| Crystal | Space group | System | Functional | Remark | Average electron effective mass [m_e] | experimental value |
|---|---|---|---|---|---|---|
| KCl | - | at a pressure of 2 GPa | PBEsol | - | 0.42 | KCl (Fm-3m) at ambient pressure: electron mass 0.92 m_e (polaron, cyclotron resonance) |
| rocksalt SrS | Fm$\bar{3}$m | uniaxially strained by -0.5% along [001] | PW91 | doubtful | 0.41 | - |
| AlIn$_2$N$_3$ | P$\bar{3}$m1 | uniaxially strained by -2.4% along [0001] | revPBE | - | 0.23 | - |
| CuAu-ordered Ga$_{0.5}$Al$_{0.5}$N | - | +0.8% isotropic strain within the (001) plane | PBE+D3(BJ) | - | 0.25 | - |
| GaP | - | - | r²SCAN | - | 0.30 | electron mass 0.25 m_e (n-type, cyclotron mass, B along [100], pulsed-field cyclotron resonance) |
| AlN | - | - | LDA | - | 0.33 | - |
| Ga$_2$HgTe$_4$ | I$\bar{4}$ | in the HgIn$_2$Te$_4$ lattice | PBEsol | - | 0.07 | - |
| NiHfSi | F$\bar{4}$3m | - | PBEsol | - | 0.60 | - |
| Ca$_2$AsI | R$\bar{3}$m | - | PBEsol | doubtful | 0.41 | - |
| Pb$_3$CdF$_8$ | Pm$\bar{3}$m | - | PBE | - | 1.63 | - |
| SnSiO4 | I-4 | on the lattice of GeSiO4 | RPBE | - | 0.56 | - |
| MgPb$_2$S$_2$Se | P$\bar{3}$m1 | - | PBEsol | doubtful: the gap is so narrow that the bands may be inverted | 0.25 | - |